Relaxed structures from a DFT study of Ti substituting for Ni at the coincidence interface of NiAl(110) with N-terminated wurtzite AlN(000-1)

They can include metastable forms and reference structures, such as a clean host or a free molecule. Learned potentials proposed many of the starting structures, and made any amorphous part.

A periodic cell (Al98N44Ni53Ti), relaxed in r2SCAN with the first 38 atoms held:
196
Lattice="0 8.0993 0 -11.4542 0 0 0.2327 -0.3445 24.4566" pbc="T T T"
N -10.831 3.317 20.547
N -6.683 7.758 20.545
N -9.78 0.406 20.621
N -1.451 1.138 20.65
N -4.585 1.871 20.622
N -7.696 2.583 20.568
N -2.509 4.079 20.589
N -5.62 4.825 20.615
N -8.712 5.543 20.612
N -0.382 6.274 20.596
N -3.549 7.023 20.559
Al -2.155 5.847 21.09
Al -3.206 0.655 21.216
Al -6.334 1.389 21.159
Al -9.443 2.183 21.192
Al -1.115 2.923 21.241
Al -10.458 5.036 21.162
Al -5.301 6.611 21.161
Al -0.059 -0.08 21.291
Al -4.247 3.633 21.283
Al -7.349 4.309 21.256
Al -8.4 7.311 21.261
Ni -6.362 7.704 23.45
Ni -9.267 3.592 23.529
Ni -3.523 7.71 23.565
Al -10.706 1.596 23.739
Al -7.821 1.606 23.709
Al -4.938 1.633 23.685
Al -2.098 1.623 23.724
Ni -6.432 3.643 23.675
Ni -0.684 3.629 23.657
Ni -3.584 3.658 23.727
Al -7.819 5.661 23.746
Ni -9.199 7.661 23.707
Ni -0.631 7.693 23.741
Al -10.674 5.668 23.791
Al -4.978 5.652 23.759
Al -2.094 5.662 23.805
Al -10.894 3.984 1.211
Al -8.057 3.986 1.216
Al -2.321 3.999 1.248
Al -8.002 8.041 1.218
Al -2.343 8.048 1.231
Al -5.189 8.052 1.18
Ni -9.46 1.941 1.255
Ni -6.599 1.988 1.26
Ni -3.764 1.99 1.289
Ni -0.9 1.962 1.286
Al -5.191 3.999 1.261
Ni -9.445 6.018 1.321
Ni -6.614 6.003 1.325
Ni -3.777 6.026 1.295
Ni -0.877 6.022 1.301
Al -10.892 8.038 1.263
Ni -6.576 -0.038 3.248
Ni -9.472 4.008 3.232
Ni -9.457 -0.038 3.285
Ni -3.738 -0.031 3.251
Ni -0.889 -0.038 3.277
Al -10.905 1.983 3.257
Al -8.022 1.982 3.253
Al -5.151 1.988 3.274
Al -2.314 1.988 3.282
Ni -6.591 4.017 3.286
Ni -3.725 4.018 3.305
Ni -0.88 4.005 3.251
Al -10.902 6.035 3.307
Al -8.032 6.041 3.312
Al -5.154 6.043 3.315
Al -2.303 6.039 3.311
Ni -9.471 1.983 5.216
Ni -6.557 2.01 5.231
Al -8.056 4.028 5.242
Al -10.899 -0.027 5.302
Al -7.998 -0.033 5.281
Al -5.137 -0.026 5.297
Al -2.29 -0.024 5.319
Ni -3.699 2.015 5.311
Ni -0.884 1.997 5.271
Al -10.9 4.029 5.275
Al -5.136 4.032 5.311
Al -2.266 4.033 5.34
Ni -6.577 6.027 5.315
Ni -9.484 6.068 5.34
Ni -3.69 6.047 5.356
Ni -0.859 6.063 5.355
Al -10.878 2.026 7.239
Al -7.988 2.002 7.171
Ni -9.446 4.014 7.243
Ni -6.672 4.051 7.225
Ni -9.446 -0.027 7.296
Ni -6.554 -0.019 7.317
Al -5.158 2.026 7.29
Al -8.017 6.08 7.323
Al -5.14 6.097 7.333
Ni -3.677 0.009 7.356
Ni -0.826 -0.012 7.366
Al -2.256 2.011 7.372
Ni -3.693 4.029 7.362
Ni -0.806 4.035 7.38
Al -10.845 6.015 7.425
Al -2.267 6.07 7.412
Ni -9.383 2.02 9.065
Al -5.332 4.158 9.131
Ni -6.688 2.193 9.233
Al -5.137 0.066 9.314
Al -7.965 0.161 9.291
Ni -0.62 1.998 9.342
Al -2.244 4.04 9.331
Al -10.756 0.004 9.367
Al -2.225 0.005 9.396
Ni -3.811 2.115 9.367
Ni -10.701 4.056 9.39
Al -8.196 4.085 9.363
Ni -9.33 6.212 9.449
Ni -6.647 6.188 9.406
Ni -0.766 6.049 9.466
Ni -3.77 6.073 9.507
Al -10.287 2.294 11.16
Ni -0.87 3.871 11.178
Ni -6.598 4.302 11.228
Ni -0.625 -0.092 11.284
Ni -3.731 0.433 11.301
Al -6.004 1.569 11.338
Al -1.986 1.94 11.302
Al -10.681 5.566 11.291
Al -8.031 6.525 11.34
Ti -4.187 3.708 11.386
Al -2.221 6.055 11.38
Al -5.201 6.429 11.383
N -9.584 2.164 12.961
N -1.222 2.87 13.105
N -7.409 4.375 13.131
N -8.394 7.235 13.067
N -0.142 -0.055 13.201
N -6.386 1.413 13.171
N -10.544 5.165 13.171
N -3.251 0.678 13.283
N -4.256 3.619 13.299
N -2.227 5.857 13.272
N -5.319 6.572 13.27
Al -9.832 0.376 13.597
Al -7.805 2.623 13.602
Al -10.915 3.367 13.675
Al -1.488 1.097 13.795
Al -4.614 1.838 13.796
Al -2.505 4.088 13.799
Al -5.699 4.805 13.772
Al -8.781 5.515 13.771
Al -0.47 6.328 13.793
Al -3.584 7.046 13.827
Al -6.704 7.76 13.757
N -9.8 0.378 15.542
N -7.762 2.593 15.553
N -10.864 3.33 15.584
N -8.774 5.532 15.642
N -6.706 7.749 15.642
N -1.479 1.124 15.673
N -4.623 1.853 15.678
N -2.513 4.063 15.681
N -5.66 4.794 15.661
N -0.44 6.274 15.68
N -3.57 7.008 15.716
Al -0.082 -0.058 16.214
Al -6.38 1.419 16.2
Al -9.481 2.129 16.166
Al -1.139 2.875 16.238
Al -4.276 3.615 16.233
Al -7.403 4.331 16.209
Al -10.516 5.079 16.219
Al -5.328 6.555 16.232
Al -8.452 7.3 16.206
Al -3.23 0.679 16.252
Al -2.181 5.825 16.258
N -0.087 -0.031 18.118
N -3.217 0.714 18.143
N -6.354 1.44 18.099
N -9.47 2.157 18.072
N -1.137 2.902 18.121
N -4.269 3.647 18.125
N -7.389 4.369 18.107
N -10.496 5.105 18.113
N -2.17 5.853 18.148
N -5.32 6.586 18.12
N -8.448 7.323 18.099
Al -9.804 0.415 18.718
Al -1.465 1.151 18.735
Al -4.606 1.894 18.709
Al -7.73 2.616 18.676
Al -10.843 3.344 18.671
Al -2.521 4.085 18.701
Al -5.645 4.827 18.712
Al -8.748 5.565 18.705
Al -0.409 6.306 18.693
Al -3.567 7.047 18.671
Al -6.7 7.778 18.662

A periodic cell (Al98N44Ni53Ti), relaxed in r2SCAN with the first 38 atoms held:
196
Lattice="0 8.0993 0 -11.4542 0 0 0.2327 -0.3445 24.4566" pbc="T T T"
N -10.831 3.317 20.547
N -6.683 7.758 20.545
N -9.78 0.406 20.621
N -1.451 1.138 20.65
N -4.585 1.871 20.622
N -7.696 2.583 20.568
N -2.509 4.079 20.589
N -5.62 4.825 20.615
N -8.712 5.543 20.612
N -0.382 6.274 20.596
N -3.549 7.023 20.559
Al -2.155 5.847 21.09
Al -3.206 0.655 21.216
Al -6.334 1.389 21.159
Al -9.443 2.183 21.192
Al -1.115 2.923 21.241
Al -10.458 5.036 21.162
Al -5.301 6.611 21.161
Al -0.059 -0.08 21.291
Al -4.247 3.633 21.283
Al -7.349 4.309 21.256
Al -8.4 7.311 21.261
Ni -6.362 7.704 23.45
Ni -9.267 3.592 23.529
Ni -3.523 7.71 23.565
Al -10.706 1.596 23.739
Al -7.821 1.606 23.709
Al -4.938 1.633 23.685
Al -2.098 1.623 23.724
Ni -6.432 3.643 23.675
Ni -0.684 3.629 23.657
Ni -3.584 3.658 23.727
Al -7.819 5.661 23.746
Ni -9.199 7.661 23.707
Ni -0.631 7.693 23.741
Al -10.674 5.668 23.791
Al -4.978 5.652 23.759
Al -2.094 5.662 23.805
Al -10.903 3.971 1.212
Al -8.065 3.971 1.22
Al -2.334 3.985 1.244
Al -8.014 8.026 1.219
Al -5.205 8.039 1.178
Al -2.356 8.035 1.228
Ni -9.467 1.928 1.259
Ni -0.909 1.948 1.285
Ni -6.614 1.973 1.26
Ni -3.78 1.977 1.29
Al -5.208 3.984 1.262
Ni -9.45 6.003 1.321
Ni -6.628 5.988 1.327
Ni -3.793 6.015 1.294
Ni -0.886 6.008 1.295
Al -10.899 8.024 1.262
Ni -9.484 3.971 3.235
Ni -0.905 3.969 3.244
Ni -6.602 8.024 3.242
Ni -3.765 8.026 3.248
Al -10.924 1.948 3.257
Al -8.042 1.947 3.265
Al -2.337 1.95 3.276
Al -5.179 1.95 3.274
Ni -6.613 3.975 3.304
Ni -3.754 3.978 3.301
Al -10.92 5.998 3.299
Al -8.047 6 3.324
Al -5.185 6.001 3.317
Al -2.325 6.001 3.298
Ni -9.474 8.026 3.288
Ni -0.909 8.026 3.266
Ni -9.51 1.936 5.231
Ni -6.579 1.948 5.247
Ni -0.921 1.931 5.268
Ni -3.734 1.957 5.302
Al -10.955 3.972 5.252
Al -8.062 3.976 5.273
Al -5.174 3.975 5.328
Al -2.293 3.975 5.317
Ni -9.519 6.004 5.337
Ni -3.724 5.981 5.326
Ni -0.893 6.015 5.34
Al -10.929 8.02 5.286
Al -8.038 8.013 5.281
Al -5.159 8.016 5.288
Al -2.332 8.017 5.305
Ni -6.601 5.979 5.352
Al -8.035 1.948 7.18
Ni -9.549 3.928 7.174
Ni -9.519 -0.09 7.283
Ni -6.57 -0.073 7.275
Ni -3.726 -0.062 7.346
Ni -0.876 -0.082 7.318
Al -10.963 1.957 7.274
Al -5.184 1.961 7.316
Ni -6.67 4.002 7.324
Ni -3.685 3.972 7.324
Al -8.064 6.018 7.332
Al -2.314 1.94 7.367
Ni -0.884 3.961 7.383
Al -10.897 5.941 7.425
Al -5.169 6.006 7.359
Al -2.293 5.994 7.395
Ni -9.473 1.896 9.077
Al -8.005 0.067 9.187
Al -8.366 3.979 9.193
Al -5.144 4.008 9.189
Al -5.215 -0.1 9.29
Al -2.212 -0.092 9.342
Ni -6.746 2.13 9.285
Al -10.834 -0.079 9.372
Ni -3.815 1.935 9.414
Ni -0.812 1.897 9.395
Ni -10.817 3.919 9.377
Al -2.329 3.939 9.405
Ni -0.793 5.939 9.497
Ni -6.746 5.952 9.522
Ni -3.707 6.013 9.469
Ni -9.416 6.13 9.472
Ni -3.66 -0.037 11.166
Al -10.355 2.186 11.195
Ni -0.702 0.006 11.29
Al -5.627 1.547 11.263
Ni -0.907 3.623 11.26
Ni -4.218 3.819 11.334
Ti -6.799 4.065 11.278
Al -10.706 5.365 11.291
Al -8.159 6.745 11.308
Al -2.224 5.94 11.404
Al -5.159 6.246 11.376
Al -2.452 1.917 11.473
N -9.542 2.166 12.988
N -3.181 0.774 13.124
N -6.274 1.445 13.089
N -7.369 4.354 13.142
N -8.366 7.283 13.09
N -0.11 -0.036 13.193
N -1.193 2.92 13.183
N -10.499 5.175 13.18
N -4.234 3.66 13.312
N -2.175 5.883 13.288
N -5.292 6.579 13.255
Al -9.816 0.393 13.629
Al -7.762 2.567 13.644
Al -10.882 3.388 13.693
Al -3.536 7.101 13.749
Al -6.643 7.795 13.718
Al -1.415 1.141 13.796
Al -4.561 1.919 13.801
Al -2.512 4.125 13.793
Al -5.599 4.818 13.81
Al -8.749 5.545 13.764
Al -0.43 6.346 13.79
N -9.777 0.392 15.56
N -7.72 2.594 15.558
N -10.827 3.345 15.602
N -8.739 5.548 15.633
N -6.675 7.777 15.614
N -1.456 1.142 15.669
N -4.581 1.867 15.675
N -2.494 4.091 15.693
N -5.636 4.814 15.682
N -0.406 6.293 15.678
N -3.542 7.055 15.658
Al -0.061 -0.043 16.222
Al -6.336 1.426 16.208
Al -9.456 2.142 16.179
Al -1.118 2.903 16.231
Al -4.243 3.635 16.243
Al -7.376 4.347 16.216
Al -10.487 5.098 16.222
Al -2.161 5.854 16.236
Al -5.294 6.586 16.213
Al -8.417 7.317 16.201
Al -3.198 0.697 16.26
N -0.072 -0.019 18.122
N -3.201 0.723 18.145
N -6.334 1.448 18.099
N -9.451 2.166 18.077
N -1.122 2.913 18.118
N -4.256 3.655 18.131
N -7.375 4.377 18.108
N -10.48 5.117 18.114
N -2.16 5.87 18.135
N -5.3 6.601 18.105
N -8.426 7.331 18.094
Al -9.788 0.422 18.719
Al -1.45 1.164 18.739
Al -4.589 1.903 18.716
Al -7.714 2.623 18.681
Al -10.829 3.354 18.671
Al -2.506 4.098 18.697
Al -5.631 4.839 18.709
Al -8.734 5.574 18.708
Al -0.399 6.317 18.693
Al -3.552 7.057 18.675
Al -6.682 7.785 18.664

A periodic cell (Al98N44Ni53Ti, net moment 1.2 μB), relaxed in r2SCAN with the first 38 atoms held:
196
Lattice="0 8.0993 0 -11.4542 0 0 0.2327 -0.3445 24.4566" pbc="T T T"
N -10.831 3.317 20.547
N -6.683 7.758 20.545
N -9.78 0.406 20.621
N -1.451 1.138 20.65
N -4.585 1.871 20.622
N -7.696 2.583 20.568
N -2.509 4.079 20.589
N -5.62 4.825 20.615
N -8.712 5.543 20.612
N -0.382 6.274 20.596
N -3.549 7.023 20.559
Al -2.155 5.847 21.09
Al -3.206 0.655 21.216
Al -6.334 1.389 21.159
Al -9.443 2.183 21.192
Al -1.115 2.923 21.241
Al -10.458 5.036 21.162
Al -5.301 6.611 21.161
Al -0.059 -0.08 21.291
Al -4.247 3.633 21.283
Al -7.349 4.309 21.256
Al -8.4 7.311 21.261
Ni -6.362 7.704 23.45
Ni -9.267 3.592 23.529
Ni -3.523 7.71 23.565
Al -10.706 1.596 23.739
Al -7.821 1.606 23.709
Al -4.938 1.633 23.685
Al -2.098 1.623 23.724
Ni -6.432 3.643 23.675
Ni -0.684 3.629 23.657
Ni -3.584 3.658 23.727
Al -7.819 5.661 23.746
Ni -9.199 7.661 23.707
Ni -0.631 7.693 23.741
Al -10.674 5.668 23.791
Al -4.978 5.652 23.759
Al -2.094 5.662 23.805
Al -10.921 3.971 1.219
Al -8.082 3.972 1.22
Al -8.031 8.027 1.215
Al -5.217 8.04 1.168
Al -2.366 8.034 1.225
Ni -9.486 1.928 1.256
Ni -0.922 1.947 1.285
Ni -6.627 1.976 1.256
Ni -3.786 1.976 1.286
Al -5.217 3.985 1.262
Al -2.343 3.985 1.252
Ni -9.469 6.002 1.32
Ni -6.64 5.989 1.328
Ni -3.799 6.012 1.297
Ni -0.898 6.008 1.296
Al -10.915 8.024 1.264
Ni -9.517 3.974 3.245
Ni -6.622 8.031 3.224
Ni -3.789 8.025 3.23
Al -10.954 1.951 3.263
Al -8.072 1.952 3.253
Al -5.198 1.956 3.259
Al -2.358 1.953 3.281
Ni -6.639 3.984 3.298
Ni -3.774 3.98 3.318
Ni -0.928 3.969 3.261
Al -10.949 5.997 3.307
Al -8.076 6.001 3.316
Al -5.206 6.001 3.311
Al -2.347 6 3.308
Ni -9.502 8.026 3.277
Ni -0.94 8.024 3.269
Ni -9.54 1.94 5.224
Ni -6.611 1.962 5.207
Al -10.969 -0.073 5.274
Al -2.378 -0.074 5.302
Ni -0.961 1.948 5.289
Ni -3.784 1.962 5.29
Al -10.97 3.98 5.286
Al -8.103 3.98 5.274
Al -5.204 3.979 5.34
Ni -9.55 6.007 5.339
Ni -6.635 5.964 5.329
Ni -3.776 5.991 5.33
Al -8.052 8.012 5.251
Al -5.218 8.017 5.271
Al -2.354 3.982 5.351
Ni -0.937 6.019 5.365
Al -8.053 1.946 7.136
Ni -9.506 -0.075 7.216
Ni -3.844 -0.057 7.298
Ni -0.924 -0.058 7.303
Al -10.984 1.986 7.267
Al -5.262 1.964 7.287
Ni -9.522 3.956 7.265
Ni -6.711 4.003 7.327
Al -8.124 6.002 7.324
Ni -6.637 7.98 7.289
Al -2.393 1.956 7.359
Ni -0.935 3.958 7.375
Al -10.958 5.938 7.417
Al -5.222 5.996 7.37
Al -2.346 5.984 7.397
Ni -3.8 3.982 7.45
Ni -9.42 1.949 9.036
Al -2.399 -0.065 9.205
Al -10.795 -0.01 9.21
Al -8.082 0.041 9.233
Ni -6.808 2.065 9.2
Al -5.308 -0.067 9.357
Ni -0.842 1.81 9.363
Ni -4.044 1.971 9.385
Ni -10.899 3.883 9.381
Al -2.282 3.879 9.425
Al -8.301 4.023 9.401
Al -5.385 4.045 9.368
Ni -3.757 5.937 9.447
Ni -6.794 6.087 9.384
Ni -9.539 6.115 9.465
Ni -0.8 6.083 9.579
Ni -3.631 7.909 11.121
Al -10.108 2.295 11.19
Al -5.787 1.948 11.273
Ni -4.04 3.854 11.299
Ni -6.882 4.359 11.288
Al -10.768 5.181 11.313
Al -5.251 6.12 11.339
Al -8.132 6.499 11.313
Ti -0.782 -0.098 11.373
Al -2.74 1.891 11.373
Ni -0.874 3.22 11.368
Al -2.348 5.672 11.395
N -9.469 2.159 13.013
N -8.341 7.259 13.049
N -3.118 0.765 13.082
N -6.232 1.455 13.068
N -0.078 -0.034 13.204
N -7.338 4.378 13.214
N -10.461 5.167 13.196
N -5.25 6.576 13.201
N -1.098 2.962 13.329
N -4.184 3.67 13.294
N -2.12 5.888 13.264
Al -9.734 0.388 13.629
Al -7.688 2.616 13.613
Al -10.801 3.382 13.743
Al -3.507 7.089 13.729
Al -6.612 7.794 13.662
Al -1.402 1.213 13.834
Al -4.529 1.922 13.777
Al -2.469 4.124 13.822
Al -5.596 4.805 13.775
Al -8.699 5.536 13.784
Al -0.382 6.308 13.829
N -9.746 0.389 15.556
N -7.681 2.589 15.561
N -10.771 3.346 15.646
N -3.512 7.058 15.637
N -6.644 7.776 15.579
N -1.427 1.137 15.689
N -4.544 1.866 15.654
N -2.468 4.101 15.714
N -5.597 4.817 15.669
N -8.714 5.554 15.653
N -0.377 6.293 15.695
Al -0.026 -0.041 16.234
Al -6.307 1.422 16.191
Al -9.405 2.138 16.188
Al -1.081 2.911 16.235
Al -4.221 3.638 16.239
Al -7.341 4.345 16.2
Al -10.447 5.099 16.247
Al -2.141 5.861 16.249
Al -5.27 6.585 16.194
Al -8.379 7.319 16.197
Al -3.176 0.696 16.262
N -0.053 -0.018 18.128
N -3.187 0.723 18.145
N -6.312 1.444 18.09
N -9.428 2.161 18.086
N -1.106 2.915 18.122
N -4.241 3.653 18.129
N -7.356 4.376 18.103
N -10.464 5.121 18.132
N -2.147 5.876 18.142
N -5.283 6.602 18.095
N -8.404 7.334 18.093
Al -9.767 0.421 18.721
Al -1.435 1.165 18.739
Al -4.576 1.904 18.715
Al -7.693 2.623 18.676
Al -10.811 3.351 18.671
Al -2.494 4.098 18.695
Al -5.616 4.84 18.704
Al -8.714 5.575 18.706
Al -0.385 6.319 18.699
Al -3.542 7.059 18.677
Al -6.664 7.786 18.661

A periodic cell (Al98N44Ni53Ti, net moment 1 μB), relaxed in r2SCAN with the first 38 atoms held:
196
Lattice="0 8.0993 0 -11.4542 0 0 0.2327 -0.3445 24.4566" pbc="T T T"
N -10.831 3.317 20.547
N -6.683 7.758 20.545
N -9.78 0.406 20.621
N -1.451 1.138 20.65
N -4.585 1.871 20.622
N -7.696 2.583 20.568
N -2.509 4.079 20.589
N -5.62 4.825 20.615
N -8.712 5.543 20.612
N -0.382 6.274 20.596
N -3.549 7.023 20.559
Al -2.155 5.847 21.09
Al -3.206 0.655 21.216
Al -6.334 1.389 21.159
Al -9.443 2.183 21.192
Al -1.115 2.923 21.241
Al -10.458 5.036 21.162
Al -5.301 6.611 21.161
Al -0.059 -0.08 21.291
Al -4.247 3.633 21.283
Al -7.349 4.309 21.256
Al -8.4 7.311 21.261
Ni -6.362 7.704 23.45
Ni -9.267 3.592 23.529
Ni -3.523 7.71 23.565
Al -10.706 1.596 23.739
Al -7.821 1.606 23.709
Al -4.938 1.633 23.685
Al -2.098 1.623 23.724
Ni -6.432 3.643 23.675
Ni -0.684 3.629 23.657
Ni -3.584 3.658 23.727
Al -7.819 5.661 23.746
Ni -9.199 7.661 23.707
Ni -0.631 7.693 23.741
Al -10.674 5.668 23.791
Al -4.978 5.652 23.759
Al -2.094 5.662 23.805
Al -10.911 3.984 1.225
Al -8.074 3.984 1.227
Al -8.02 8.043 1.223
Al -5.205 8.054 1.181
Al -2.357 8.05 1.232
Ni -9.478 1.943 1.268
Ni -6.617 1.99 1.269
Ni -3.773 1.992 1.299
Ni -0.912 1.963 1.295
Al -5.206 3.998 1.266
Al -2.33 3.998 1.257
Ni -9.461 6.018 1.322
Ni -6.631 6.003 1.327
Ni -3.788 6.027 1.294
Ni -0.889 6.024 1.299
Al -10.906 8.04 1.267
Ni -6.604 -0.038 3.247
Ni -9.491 -0.041 3.29
Ni -3.762 -0.038 3.256
Ni -0.92 -0.042 3.277
Al -10.941 1.985 3.283
Al -8.058 1.982 3.273
Al -5.176 1.986 3.279
Al -2.333 1.987 3.303
Ni -9.504 4.006 3.259
Ni -6.621 4.012 3.301
Ni -3.746 4.011 3.317
Ni -0.908 4.012 3.285
Al -10.931 6.03 3.311
Al -8.059 6.035 3.317
Al -5.182 6.037 3.308
Al -2.33 6.034 3.308
Ni -6.581 1.997 5.235
Al -10.945 -0.03 5.301
Al -8.045 -0.034 5.275
Al -5.166 -0.031 5.301
Al -2.345 -0.028 5.329
Ni -9.534 1.984 5.253
Ni -3.737 2.011 5.326
Ni -0.933 1.987 5.331
Al -10.954 4.023 5.329
Al -8.072 4.025 5.276
Al -5.181 4.025 5.324
Ni -6.603 6.029 5.312
Ni -3.735 6.034 5.33
Ni -9.528 6.051 5.335
Al -2.306 4.025 5.382
Ni -0.911 6.057 5.352
Al -8.031 2.013 7.155
Ni -9.513 -0.008 7.283
Ni -6.598 -0.024 7.287
Ni -0.894 -0.025 7.341
Al -10.98 2.048 7.329
Al -5.212 2.028 7.312
Ni -9.475 4.022 7.269
Ni -6.66 4.065 7.321
Al -8.059 6.079 7.289
Al -5.185 6.075 7.34
Ni -3.747 0.027 7.385
Al -2.324 2.028 7.432
Ni -3.788 4.036 7.385
Al -10.907 6.018 7.419
Al -2.33 6.063 7.403
Ni -0.878 4.048 7.505
Ni -9.407 2.049 9.055
Al -8.041 0.149 9.247
Ni -6.769 2.156 9.214
Al -10.833 0.046 9.333
Al -5.292 0.043 9.352
Al -2.235 0.044 9.373
Ni -3.949 2.013 9.425
Al -2.44 4.032 9.406
Al -8.226 4.103 9.392
Al -5.299 4.099 9.362
Ni -3.824 6.147 9.419
Ni -9.359 6.236 9.353
Ni -6.682 6.152 9.353
Ni -10.748 4.074 9.508
Ni -0.864 6.046 9.476
Ni -0.734 2.082 9.654
Ni -3.748 0.006 11.189
Al -10.073 2.195 11.193
Al -10.66 5.946 11.223
Ni -0.635 -0.034 11.287
Al -5.747 1.973 11.291
Ni -3.977 3.839 11.334
Ni -6.798 4.355 11.262
Al -2.356 6.13 11.335
Al -8.004 6.524 11.28
Al -2.496 1.905 11.417
Al -5.212 6.144 11.351
Ti -0.77 3.9 11.484
N -9.488 2.13 13.017
N -10.58 5.119 13.043
N -8.365 7.231 13.032
N -3.162 0.763 13.115
N -6.259 1.441 13.069
N -0.088 -0.061 13.206
N -1.149 2.918 13.246
N -7.375 4.357 13.177
N -2.157 5.829 13.214
N -5.28 6.566 13.213
N -4.242 3.65 13.306
Al -9.777 0.355 13.626
Al -7.704 2.597 13.606
Al -8.758 5.498 13.714
Al -3.534 7.076 13.722
Al -6.641 7.783 13.668
Al -1.405 1.123 13.789
Al -4.555 1.899 13.789
Al -10.803 3.331 13.753
Al -2.547 4.103 13.826
Al -5.643 4.794 13.77
Al -0.443 6.32 13.783
N -9.766 0.373 15.554
N -7.707 2.577 15.553
N -10.803 3.33 15.624
N -8.763 5.532 15.599
N -3.527 7.034 15.63
N -6.67 7.76 15.58
N -1.446 1.123 15.665
N -4.572 1.85 15.665
N -2.491 4.08 15.703
N -5.63 4.805 15.665
N -0.406 6.269 15.665
Al -0.051 -0.061 16.214
Al -3.192 0.681 16.25
Al -6.333 1.409 16.193
Al -9.425 2.117 16.184
Al -1.112 2.884 16.23
Al -4.253 3.623 16.237
Al -7.375 4.336 16.186
Al -10.482 5.088 16.235
Al -2.159 5.841 16.245
Al -5.29 6.571 16.19
Al -8.407 7.294 16.181
N -0.067 -0.031 18.115
N -3.197 0.713 18.137
N -6.33 1.437 18.091
N -9.445 2.154 18.08
N -1.118 2.904 18.115
N -4.255 3.646 18.127
N -7.375 4.372 18.092
N -10.478 5.11 18.119
N -2.158 5.864 18.136
N -5.295 6.595 18.091
N -8.42 7.319 18.081
Al -9.781 0.41 18.716
Al -1.446 1.154 18.736
Al -4.588 1.894 18.712
Al -7.707 2.618 18.675
Al -10.825 3.343 18.671
Al -2.507 4.089 18.696
Al -5.631 4.835 18.701
Al -8.728 5.566 18.706
Al -0.397 6.31 18.697
Al -3.553 7.051 18.675
Al -6.678 7.777 18.659
